HSE06 run on an O vacancy near the interface of SiO2 on the polar faces of GaN, 6.1 Å into the amorphous SiO2 from interface 1, the Ga face, (0001), of GaN against SiO2, total charge 0, reaction: Si-Si + HF → Si-F + H-Si (remark: one path at one site in one model; may include a change elsewhere in the stack; not checked against measurements) finished: forward barrier height = 1.13 eV, reverse barrier = 4.06 eV, energy change of the reaction (products minus reactants) = -2.93 eV
HSE06 run on V_O+H complex in a-InGeO with In:Ge = 5:1, mean of 3 sites with 2 In + 1 Ge neighbors, E_F = E_CBM, relative to ½O2 and ½H2 (remark: a learned potential made the glass; not checked against measurements; some of its traps are shallow in r2SCAN, and may ionise in a larger cell) finished: ΔE_f (charge -1) = 4.01 eV
r2SCAN run on TiTaN2 (I41/amd), Cd migration by the interstitial mechanism, an ordered alloy finished: Bader atomic charge of cadmium in the transition-state configuration = 0.72 e, Cd magnetic moment at the saddle point = 0 μB, relaxation volume at the saddle point = 29.2 Å³, d_min(Cd-N) at the TS = 1.98 Å, d_min(Cd-Ti) at the TS = 2.33 Å
r2SCAN run on hexagonal Ti2AlN (P6_3/mmc), substitutional antimony impurity at the aluminum site (remark: not checked against measurements) finished: heat of solution of antimony (references: bulk Sb and bulk Al) = 0.08 eV
PBEsol on HSE06 geometries run on monoclinic InGaZnO4 (P2/m), substitutional nitrogen impurity at the oxygen site complexed with a substitutional nitrogen impurity at the oxygen site, Ga and Zn ordered in rows, charge +2, spin 1, on the O site with 2 Ga and 2 Zn at a mean 1.99 Å and the O site with 3 In and 1 Zn at a mean 2.12 Å, about C1 symmetry, nucleus: O with 2 Ga at 1.85 to 2.13 Å and 2 Zn at 2.03 to 2.04 Å, 4.04 Å from the atom with the most spin (remark: the ground state is unsure) finished: ¹⁷O A_iso = -4.53 MHz, A_dip(¹⁷O) (A∥ = A_iso + 2A_dip) = -1.11 MHz, ¹⁷O quadrupolar coupling constant C_Q = -2.64 MHz, N↑ − N↓ in the atom's Voronoi cell = 0.018 electrons
HSE06 run on cubic Y2O3, substitutional nitrogen impurity at the oxygen site, spin magnetic moments of 1 and 0 μB in charge states +2 and +1, respectively (remark: one charge is never the lowest (negative U); the spin is unsure; the host also self-traps holes; such barriers missed their lab check, and real ones can be far lower) finished: classical barrier to hole trapping by the defect in charge state +1, from configuration-coordinate curves = 0.10 eV, Marcus hole-capture barrier, q = +1 = 0.11 eV
LAK on r2SCAN geometries run on Ga-Zn-O in the amorphous phase (Ga:Zn at. ratio 2:1), O atom (bonded to 1 Ga and 3 Zn at 1.87 to 2.22 Å), defect-free quenched configuration #7 (remark: such values missed their lab check; a learned potential made the glass; the sign means little, as η is near 1) finished: ¹⁷O QCC (C_Q) = -2.30 MHz
RPBE + Boltzmann transport run on Lu2Au2In (P4/mbm) (remark: the same calculation in r2SCAN missed its lab check; the phonons aren't converged; the lattice has imaginary phonons at 295 K in one or more functionals) finished: electron-phonon resistivity at 373 K along [100] = 68.4 uOhm cm, ρ_c(373 K), phonon-limited = 29.6 uOhm cm, average electrical resistivity over crystal directions at 373 K, phonon scattering only = 47.6 uOhm cm